r²SCAN+rVV10 predicts that S on O's site near the interface of amorphous HfO2 on monolayer WS2 (1.3 Å into the amorphous HfO2 from interface 1, at a site bonded to 3 Hf) (remark: one site in one model; shallow levels aren't counted; includes a wider rearrangement of the stack) has a most stable charge state for EF at the valence band maximum of monolayer WS2 of 2 e and a lowest-energy charge state when the Fermi level is at the conduction band edge of the WS2 monolayer of 0.00 e.